When the band of the Hf-Cl stretch of Cl bonded to Hf (mixed with the Hf-O stretch of OH bonded to Hf and Si; the lower in wavenumber of 2 such; one mode per cell) at the reacting site after the step O-HfCl3* + MeOH → O-HfCl2(OMe)* + HCl (earlier: HfCl4 binds at O-H and loses Cl as HCl) on (101)-oriented alpha-cristobalite SiO₂ with 4.9 Q3 Si-OH surface sites per nm² (cell area 1.6 nm²) is calculated with rev-vdW-DF2 (remark: the product may have lower forms), the average length of the stretching bonds is 2.393 angstrom.